{"compound": "bare monoclinic HfO2(-111)", "system": "reaction SiMe3(NHSiMe3) → SiMe3* + NHSiMe3* (dissociative adsorption), calculated in a cell of 1.31 square nanometers", "method": "r²SCAN+rVV10", "length of the new Si-O bond in the product [Å]": 1.66, "length of the new N-Hf bond in the product [Å]": 2.45}